First-principles data

Calculations on a C–C defect pair (Cᵢ–C_Si) in 4H-carborundum (space group P6₃mc) (global-minimum configuration found for each charge state) with DD-r2SCAN (remark: the spin is unsure; not checked against measurements) yield a defect relaxation volume for q = 0 of 1.4 Å³, a slope of the defect formation energy versus biaxial strain in the (001) plane (tensile positive) for charge state 0 of -13 meV/%, a lowest slope of formation energy vs. tensile strain among defect orientations, uniaxial stress along [100], charge 0 of -79 meV/% and a rate of change of the formation energy with uniaxial-stress tensile strain along [100], q = 0, highest value over orientations of 142 meV/%.
With DFT-HSE06, we obtain for a W–Mg defect pair (W_Hf–Mg_Hf) in m-hafnium dioxide (global-minimum configuration found for each charge state) (remark: not checked against measurements) a defect relaxation volume for q = 0 of -6.0 Å³, a slope of the defect formation energy versus biaxial strain in the (001) plane (tensile positive) for charge state 0 of 111 meV/% and a formation energy change per unit tensile strain under [100] uniaxial stress, defect charge 0 of 28 meV/%.
Calculations on a Ta–F defect pair (Ta_Hf–F_O) in ordered Hf₀.₅Zr₀.₅O₂ (space group Pc) (ordered alloy, lowest-energy configuration for each charge state) with DFT-r2SCAN (remark: the pair may not be bound; not checked against measurements) yield an Ω_rel for q = +1 with EF at the valence-band maximum of -1.0 Å³ and an Ω_rel for q = +1 with EF at the conduction-band minimum of 1.1 Å³.
Calculations on Ta on Zr's site next to interstitial H in monoclinic ZrO2 (space group P21/c) (in its lowest form at each charge) with DFT-HSE06 (remark: not checked against measurements) yield an Ω_rel for q = -1 with EF at the valence-band maximum of -0.5 Å³ and an Ω_rel for q = -1 with EF at the conduction-band minimum of 0.0 Å³.
Calculations on a Mg–Mg defect pair (Mg_Al–Mg_Al) in α-aluminium oxide (global-minimum configuration found for each charge state) with DD-r2SCAN (remark: not checked against measurements) yield a defect relaxation volume for q = 0 of 10.1 Å³.
Calculations on the V_Co–B complex in cobalt monosilicide (CoSi) (space group P2₁3) (B adjacent to 3 Co and 4 Si) with DFT-r2SCAN (remark: rough, from a coarse k-mesh) yield a trace of the relaxation volume tensor of 2.2 Å³.